First-principles data

wurtzite Al0.75Sc0.25N with La on 8.33% of the cation sites, stress-free, one quasi-random Al32Sc12La4N48 cell by PBEsol (remark: the same calculation in r2SCAN+rVV10 missed its lab check) → kt2 (electromechanical coupling) 16.8 %
wurtzite Al0.75Sc0.25N with As on 4.17% of the anion sites, stress-free, one quasi-random Al36Sc12N46As2 cell by r2SCAN+rVV10 (remark: this method missed its lab check) → kt2 (electromechanical coupling) 11.6 %
wz-AlN:Mg,Si with 8.33% Mg and 8.33% Si as percentages of all cation sites, (0001) film, εxx = εyy = 0%, single SQS cell (Al40Mg4Si4N48) by r²SCAN (remark: the same calculation in r2SCAN+rVV10 missed its lab check) → kt2 (electromechanical coupling) 6.5 %
wurtzite Al0.75Sc0.25N doped with 8.33% Ga on the cation sites, (0001) film, εxx = εyy = +2%, single SQS cell (Al32Sc12Ga4N48) by LDA (remark: the same calculation in r2SCAN+rVV10 missed its lab check) → kt2 (electromechanical coupling) 28.3 %
wz-AlN:Mg,Ti with 8.33% Mg and 8.33% Ti as percentages of all cation sites, (0001) film, εxx = εyy = -1%, single SQS cell (Al40Mg4Ti4N48) by LDA (remark: the same calculation in r2SCAN+rVV10 missed its lab check) → kt2 (electromechanical coupling) 8.9 %
wurtzite Ga0.75Sc0.25N with Gd on 12.5% of the cation sites, stress-free, one quasi-random Ga30Sc12Gd6N48 cell by PBEsol (remark: not checked against measurements) → kt2 (electromechanical coupling) 14.4 %
layer-ordered wurtzite AlN with Y on 16.7% of cation sites, filling one basal plane after the next adjacent one, σ = 0, Al40Y8N48 supercell by LDA (remark: the same calculation in r2SCAN+rVV10 missed its lab check) → kt2 (electromechanical coupling) 7.2 %
wz-Al0.75Sc0.25N:Mg,Si with 2.08% Mg and 2.08% Si as percentages of all cation sites, no applied stress, one SQS realization with cell contents Al34Sc12SiMgN48 by LDA (remark: the same calculation in r2SCAN+rVV10 missed its lab check) → kt2 (electromechanical coupling) 18.3 %
wurtzite GaN doped with 25% In on the cation sites, no applied stress, one SQS realization with cell contents Ga36In12N48 by HSE06 (remark: not checked against measurements) → kt2 (electromechanical coupling) 2.3 %
wurtzite Al0.67Sc0.33N doped with 50% Ga on the cation sites, no applied stress, one SQS realization with cell contents Ga24Sc16Al8N48 by r2SCAN+rVV10 (remark: this method missed its lab check) → kt2 (electromechanical coupling) 11.8 %
wz-Al0.75Sc0.25N:Ca,Hf with 8.33% Ca and 8.33% Hf as percentages of all cation sites, no applied stress, one SQS realization with cell contents Al28Sc12Hf4Ca4N48 by LDA (remark: the same calculation in r2SCAN+rVV10 missed its lab check) → kt2 (electromechanical coupling) 28.9 %
hexagonal wurtzite GaN with a cation-site Be fraction of 4.17% and an anion-site O fraction of 4.17%, no applied stress, one SQS realization with cell contents Ga46Be2N46O2 by HSE06 (remark: not checked against measurements) → kt2 (electromechanical coupling) 1.9 %